Computed values

* antiparallel bilayer of SnS2 on GaSe sliding from AbbA BaC to AbbA CbA stacking, sites lettered from the bottom, anions in capitals, strained to a common lattice: optB86b-vdW (remark: not checked against measurements) lattice constant 3.721 Å, change in the electrostatic potential step (vacuum above minus below) 0.3 mV, switchable 2D polarization (half the magnitude of the change in the vertical dipole per area) 0.001 pC/m
* R-type 2L-WS2 in a sliding-induced stacking transition from AbA BcB to AbA CaC, at -1% biaxial strain, sites lettered from the bottom, anions in capitals: rev-vdW-DF2 (remark: not checked against measurements) lattice constant (fixed at the lone layer's with this strain) 3.138 Å, change in the electrostatic potential step (vacuum above minus below) 115.0 mV, switchable 2D polarization (half the magnitude of the change in the vertical dipole per area) 0.509 pC/m, 2D elastic constant C11 of one layer 161.9 N/m, 2D elastic constant C12 of one layer 33.2 N/m
* a stack of α-In2Se3 (fourfold side down), α-In2Se3 (fourfold side down) and α-In2Se3 (fourfold side up) (bottom to top) in AbBcA CbBaC AcBbA stacking, sites lettered from the bottom, anions in capitals: r2SCAN+rVV10 (remark: not checked against measurements) lattice constant (fixed at the lone layer's) 4.028 Å, magnitude of the electrostatic potential step across a lone α-In2Se3 layer on this lattice 1.364 V
* 7-layer stack of H-MoTe2 in AbA BcB CaC AbA BcB CaC AbA stacking, sites lettered from the bottom, anions in capitals: DFT (LDA) (remark: not checked against measurements) lattice constant (fixed at the lone layer's) 3.465 Å, electrostatic potential step (vacuum above minus below) -418.0 mV, out-of-plane 2D polarization (positive upward) -3.701 pC/m
* MoSe2 multilayer with 3 layers ordered AbA, BaB, AbA from bottom to top, sites lettered from the bottom, anions in capitals: rev-vdW-DF2 (remark: not checked against measurements) lattice constant (fixed at the lone layer's) 3.294 Å, interlayer binding energy (per interface) 22.97 meV/Å², electrostatic potential step (vacuum above minus below) 0.0 mV, out-of-plane 2D polarization (positive upward) 0.000 pC/m
* 8 ML MoS2 in the AbA BcB CaC AbA BcB CaC AbA BcB stacking arrangement, sites lettered from the bottom, anions in capitals: r2SCAN+rVV10 lattice constant (fixed at the lone layer's) 3.171 Å, electrostatic potential step (vacuum above minus below) -398.3 mV, out-of-plane 2D polarization (positive upward) -3.527 pC/m
* 5-layer stack of WSe2 in AbA BcB CaC AcA CbC stacking, sites lettered from the bottom, anions in capitals: optB86b-vdW (remark: not checked against measurements) lattice constant (fixed at the lone layer's) 3.297 Å, interlayer binding energy (per interface) 24.98 meV/Å², electrostatic potential step (vacuum above minus below) -152.3 mV, out-of-plane 2D polarization (positive upward) -1.348 pC/m
* a stack of α-In2Se3-type Ga2Se3 (fourfold side up), α-In2Se3-type Ga2Se3 (fourfold side down) and α-In2Se3-type Ga2Se3 (fourfold side down) (bottom to top) in AcBbA BcCaB CaAbC stacking, sites lettered from the bottom, anions in capitals: DFT (LDA) (remark: not checked against measurements) lattice constant (fixed at the lone layer's) 3.736 Å
* an antiparallel bilayer of SnSe2 sliding from AbC AcB to AbC BaC stacking, under a vertical pressure of 2 GPa, sites lettered from the bottom, anions in capitals: r2SCAN+rVV10 (remark: not checked against measurements) lattice constant (fixed at the lone layer's) 3.816 Å, change in the electrostatic potential step (vacuum above minus below) -67.5 mV, switchable 2D polarization (half the magnitude of the change in the vertical dipole per area) 0.299 pC/m, sliding barrier 41.09 meV per unit cell, sliding barrier per area 3.258 meV/Å², peak interlayer shear stress 733 MPa
* parallel-stacked bilayer BN sliding from the Ab Bc to the Ab Ca configuration, under a vertical pressure of 1 GPa, sites lettered from the bottom, anions in capitals: r2SCAN+rVV10 (remark: not checked against measurements) lattice constant (fixed at the lone layer's) 2.498 Å, change in the electrostatic potential step (vacuum above minus below) -284.0 mV, switchable 2D polarization (half the magnitude of the change in the vertical dipole per area) 1.257 pC/m, sliding barrier 5.80 meV per unit cell, sliding barrier per area 1.073 meV/Å², peak interlayer shear stress 370 MPa
* a 4-layer stack of GaS in AbbA BccB CaaC AbbA stacking, sites lettered from the bottom, anions in capitals: r2SCAN+rVV10 lattice constant (fixed at the lone layer's) 3.576 Å
* 2L-HfS2 (antiparallel, AbC AcB → AbC BaC sliding), under a vertical pressure of 8 GPa, sites lettered from the bottom, anions in capitals: rev-vdW-DF2 (remark: not checked against measurements) lattice constant (fixed at the lone layer's) 3.617 Å, change in the electrostatic potential step (vacuum above minus below) -15.6 mV, switchable 2D polarization (half the magnitude of the change in the vertical dipole per area) 0.069 pC/m, 2D elastic constant C11 of one layer 83.9 N/m, 2D elastic constant C12 of one layer 14.4 N/m
* a 4-layer stack of MoSi2N4 in AbBcBbA BcCaCcB AbBcBbA BcCaCcB stacking, sites lettered from the bottom, anions in capitals: DFT (LDA) (remark: not checked against measurements) lattice constant (fixed at the lone layer's) 2.878 Å, electrostatic potential step (vacuum above minus below) 135.3 mV, out-of-plane 2D polarization (positive upward) 1.198 pC/m
* a parallel bilayer of PtSe2 on HfS2 sliding from AbC AbC to AbC BcA stacking, sites lettered from the bottom, anions in capitals, strained to a common lattice: optB86b-vdW (remark: not checked against measurements) lattice constant 3.659 Å, change in the electrostatic potential step (vacuum above minus below) 66.4 mV, switchable 2D polarization (half the magnitude of the change in the vertical dipole per area) 0.294 pC/m
* 4-layer stack of WSi2N4 in AbBcBbA BcCaCcB CaAbAaC AbBcBbA stacking, sites lettered from the bottom, anions in capitals: optB86b-vdW (remark: not checked against measurements) lattice constant (fixed at the lone layer's) 2.908 Å, interlayer binding energy (per interface) 27.57 meV/Å², electrostatic potential step (vacuum above minus below) 424.8 mV, out-of-plane 2D polarization (positive upward) 3.761 pC/m
* 3-layer stack of InSe in AbbA BaaB AbbA stacking, sites lettered from the bottom, anions in capitals: r2SCAN+rVV10 lattice constant (fixed at the lone layer's) 4.005 Å
* a stack of MoS2, MoS2 and WS2 (bottom to top) in AbA BaB AbA stacking, sites lettered from the bottom, anions in capitals, strained to a common lattice: rev-vdW-DF2 (remark: not checked against measurements) lattice constant 3.166 Å, interlayer binding energy (per interface) 22.77 meV/Å², electrostatic potential step (vacuum above minus below) 35.1 mV, out-of-plane 2D polarization (positive upward) 0.311 pC/m
* stack of MoSe2, MoSe2 and WSe2 (bottom to top) in AbA BcB CbC stacking, sites lettered from the bottom, anions in capitals, strained to a common lattice: r2SCAN+rVV10 (remark: not checked against measurements) lattice constant 3.303 Å, biaxial strain of the MoSe2 layer 0.01 %, biaxial strain of the WSe2 layer -0.02 %, interlayer binding energy (per interface) 21.87 meV/Å², electrostatic potential step (vacuum above minus below) -13.9 mV, out-of-plane 2D polarization (positive upward) -0.123 pC/m
* a bilayer of WSSe (S-W-Se from the bottom) on WSe2 sliding from AbA BcB to AbA CaC stacking, sites lettered from the bottom, anions in capitals, strained to a common lattice: rev-vdW-DF2 (remark: not checked against measurements) lattice constant 3.265 Å, change in the electrostatic potential step (vacuum above minus below) 128.3 mV, switchable 2D polarization (half the magnitude of the change in the vertical dipole per area) 0.568 pC/m
* HfSe2 on ZrSe2 (antiparallel heterobilayer, AbC AcB → AbC BaC sliding), sites lettered from the bottom, anions in capitals, strained to a common lattice: DFT (LDA) (remark: not checked against measurements) lattice constant 3.691 Å
* monolayer of PtS2 sliding over an identically oriented HfS2 monolayer from the AbC AbC to the AbC BcA arrangement, sites lettered from the bottom, anions in capitals, strained to a common lattice: rev-vdW-DF2 (remark: not checked against measurements) lattice constant 3.580 Å, change in the electrostatic potential step (vacuum above minus below) 86.6 mV, switchable 2D polarization (half the magnitude of the change in the vertical dipole per area) 0.383 pC/m